First-principles data

pristine RuAl(110), surface Ru atom (bonded to 6 Al and 4 Ru, and to N of the adsorbate; 0.3 Å above the adsorbate-free surface's top heavy atom) beside intact adsorbed NO, 1.00 nm⁻² coverage | PBEsol ΔSCF on r²SCAN+rVV10 geometries (remark: its lab check passed, but had no case like this; at best metastable, as a reacted form is lower) | Ru 3d5/2 relative binding energy (substrate line set to zero) 1.15 eV